triclinic Li₂Ca₂Br₅Cl (P1) by HSE06 hybrid DFT -> hole mass (harmonic mean over directions) 1.330 m_e, shear modulus (Hill average) 10.36 GPa, Young's modulus (Hill average) 26.72 GPa, highest zone-centre vibration of the computed cell 261.1 cm⁻¹, energy of mixing from LiCaCl3 and LiCaBr3 in the R3c structure 2.377 meV/atom, Poisson's ratio (Hill average) 0.289
VIr5 (P4/mmm), on the lattice of VPt5 by HSE06 hybrid DFT -> calculated band gap 0.00 eV
Sn2Si3C4Ge (R3m), at 1.5 GPa by DFT-LDA -> volume 13.8 Å³ per atom
trigonal MgScTa (P3m1) by DFT (PBEsol) -> elastic Debye temperature 290.8 K